DFT results

1. Si1 Ti2 in P4/nmm, No. 129: rSCAN (remark: doubtful: it includes the strain energy of another functional's geometry) energy relative to the P-62m structure 62.27 meV/atom
2. Ge1 Ti2 in P4/nmm, No. 129: LDA (VWN) (remark: doubtful: it includes the strain energy of another functional's geometry) energy relative to the P-62m structure 21.24 meV/atom